1. hydroxylated m-HfO2(-111) slab with 2.3 singly coordinated and 2.3 bridge-bonded OH groups per nm² of surface, C atom (in C9H16HfN2; bonded to 3 H and N; one of 3 alike) of the adsorbed product of the step O-Hf(C5H5)(NMe2)2* + O → O-Hf(C5H5)(NMe2)(NMeCH2)* + OH (earlier: HfCp(NMe2)3 binds at O-H and loses NMe2 as HNMe2), at a coverage of 0.76/nm²: r2SCAN ΔSCF on r2SCAN+rVV10 geometries (remark: not checked against measurements; the product may have lower forms) ΔEB(C 1s) relative to C bound to one N and 3 H in gaseous (C5H5)Hf[N(CH3)2]3 -0.46 eV, C 1s BE shift (initial-state only, vs. C bound to 3 H and N in CpHf(NMe2)3 gas) 0.59 eV, final-state component of the C 1s CLS vs C bonded to 3 H and N in HfCp(NMe2)3(g) -1.05 eV
2. first transition state of the Si-N bond-breaking wet-etch reaction of Si(NH2)2(OH)-NH2 (SiN_x cluster model) with aqueous H2PO4⁻, 3 further explicit waters, etchant at 1 mol/L, associative path; at this point: Si-O forms: B3LYP-D4/C-PCM interatomic distance r(Si-N) for the bond to the departing group 1.885 Å, imaginary frequency magnitude 67 cm^-1, r(Si–O, forming) 2.635 Å, ∠(incoming group···central atom–leaving group) 170 °
3. (-111) surface of HfF4, reaction Hf(hfac)2* + F* + Hhfac(g) → Hf(hfac)3* + HF(g) at a top Hf atom (originally bonded to 6 F), lateral cell area of 1.78 nm²: rev-vdW-DF2//r2SCAN+rVV10 (remark: not checked against measurements; a state may be metastable) reaction energy of the ligand's uptake 0.64 eV
4. hydroxylated (0001) surface of α-Al2O3 with a bridging OH density of 15.3 nm⁻², Br atom (bonded to Ga; accepting 2 H bonds from O; one of 3 alike) of intact adsorbed GaBr3, at a coverage of 0.73/nm²: r2SCAN+rVV10 Br–Ga bond length 2.33 Å, d_min(H···A) for H-bonds accepted from O 2.46 Å, vertical distance above the highest heavy atom of the adsorbate-free surface 3.0 Å
5. rhombohedral LaAlO3 (space group R-3c, rhombohedral), interstitial Mo: r2SCAN (remark: the guest may have taken a host atom's site) Bader charge of the Mo atom in charge state +6 2.87 e, Bader charge of the Mo atom in charge state +5 2.60 e, Bader charge of the Mo atom in charge state +4 2.29 e
6. Hf0.5Zr0.5O2:Er (Pca2₁, 6.25% cation-site substitution, 1.56% of O sites vacant for charge balance), Hf15Zr15Er2O63 SQS supercell, one configuration, matched to the polar phase's (111) plane at 0% biaxial strain, own lowest-energy orientation: r2SCAN (remark: not checked against measurements) ΔE vs. polar Pca21 film 0.0 meV per formula unit
7. clean Ir(111), band of the skeletal bend at C bonded to three C and Ru (mixed with the C-C stretch of CH2 bonded to two C; skeletal bend at CH bonded to two C and Ru; the lower in wavenumber of 2 such; one mode per cell) at the reacting site after the step Ru(EtCp)2 → C14H17Ru* + H* (Ru(EtCp)2 dissociates at a C-H bond of an ethyl's CH3), lateral cell size 1.0 nm²: r2SCAN+rVV10 (remark: such values missed their lab check in r2SCAN+rVV10; the product may have lower forms) ν̃_harm 607 cm^-1, harmonic frequency of the deuterated isotopologue (D replacing H) 550 cm^-1
8. interstitial H near Si3N4 on polar GaN faces, in GaN, 2.3 Å from the Ga-face GaN(0001)/Si3N4 interface (no. 1), bonded to 1 N for q = +1 and 2 Ga for q = -1: HSE06 (remark: one site in one model) total spin magnetic moment (q = 0) 1 μ_B, H–Ga bond length, the shortest bond of the H atom, in charge state 0 1.949 Å, IAO charge of the H atom, charge state 0 0.05 e, maximum Hirshfeld spin moment on a single atom (H), charge state 0 0.35 μ_B